{"formula": "Mg8B12O25Te", "sg": "#215", "xc": "r²SCAN", "bulk modulus [GPa]": 173}
{"formula": "KNaSr4Ti4Ta2N12", "sg": "#129", "xc": "r²SCAN", "bulk modulus [GPa]": 112}
{"formula": "Tl3CrSe3", "sg": "#11", "xc": "r2SCAN+rVV10", "bulk modulus [GPa]": 30}
{"formula": "Sr2AlSbO6", "sg": "Fm-3m", "xc": "r²SCAN", "bulk modulus [GPa]": 177}
{"formula": "Y2ThIr9", "sg": "R-3m", "xc": "r²SCAN", "bulk modulus [GPa]": 232}
{"formula": "Nb11Pd9Te4", "sg": "#12", "xc": "r²SCAN", "bulk modulus [GPa]": 47}
{"formula": "TiV2O6", "sg": "#8", "xc": "r2SCAN+U", "bulk modulus [GPa]": 151}
{"formula": "pre-perovskite lead(II) titanate", "xc": "r2SCAN+U", "bulk modulus [GPa]": 67, "experimental value": "PbTiO3 (P4mm): bulk modulus 81.56 GPa"}
{"formula": "PaOI3", "sg": "#63", "xc": "r2SCAN+rVV10", "bulk modulus [GPa]": 30}
{"formula": "Ti9Si12Se2S", "sg": "#59", "xc": "r²SCAN", "bulk modulus [GPa]": 130}
{"formula": "K3ScAs2", "sg": "#72", "xc": "r²SCAN", "bulk modulus [GPa]": 20}
{"formula": "La6Zr21C26", "sg": "#225", "xc": "r²SCAN", "bulk modulus [GPa]": 172}
{"formula": "LiTa6Nb12C15S6", "sg": "#162", "xc": "r²SCAN", "bulk modulus [GPa]": 129}
{"formula": "Ti4CuO2", "sg": "Cmcm", "xc": "r²SCAN", "bulk modulus [GPa]": 193}
{"formula": "Zr3Ge", "sg": "I-4", "xc": "r²SCAN", "bulk modulus [GPa]": 114}
{"formula": "Zr24N31", "sg": "#6", "xc": "r²SCAN", "bulk modulus [GPa]": 204}
{"formula": "ZrZnAs2", "sg": "#59", "xc": "r²SCAN", "bulk modulus [GPa]": 106}
{"formula": "HgCd2O2(OH)Cl", "sg": "#12", "xc": "r2SCAN+rVV10", "bulk modulus [GPa]": 32}
{"formula": "Y2NiRhSi2", "sg": "Pmc21", "xc": "r²SCAN", "bulk modulus [GPa]": 124}
{"formula": "ScTi2Tc2", "sg": "#166", "xc": "r²SCAN", "bulk modulus [GPa]": 149}
{"formula": "L21 ScAu2Al", "xc": "r²SCAN", "bulk modulus [GPa]": 129}
{"formula": "In2SeS2", "sg": "#166", "xc": "r2SCAN+rVV10", "bulk modulus [GPa]": 40}
{"formula": "TiV2AlB4", "sg": "#194", "xc": "GGA-PBEsol", "bulk modulus [GPa]": 212}
{"formula": "CuBe3CoO5", "sg": "P63mc", "xc": "r2SCAN+U", "bulk modulus [GPa]": 215}
{"formula": "Li3Ta8Ir8Al3Sn5", "sg": "#8", "xc": "r²SCAN", "bulk modulus [GPa]": 194}
{"formula": "CaCuSe4O10", "sg": "#2", "xc": "r2SCAN+U+rVV10", "bulk modulus [GPa]": 25}
{"formula": "RhZn6GaSb8", "sg": "#1", "xc": "r2SCAN+rVV10", "bulk modulus [GPa]": 58}
{"formula": "LiTaSiO5", "sg": "#62", "xc": "r²SCAN", "bulk modulus [GPa]": 123}
{"formula": "LaMnTi2O6", "sg": "#26", "xc": "r²SCAN", "bulk modulus [GPa]": 174}
{"formula": "CdP6ON10", "sg": "#12", "xc": "r2SCAN+rVV10", "bulk modulus [GPa]": 178}
{"formula": "Zr5Ag2Sb", "sg": "I4/mcm", "xc": "r2SCAN+rVV10", "bulk modulus [GPa]": 112}
{"formula": "Pb2U3O11", "sg": "#8", "xc": "r²SCAN", "bulk modulus [GPa]": 72}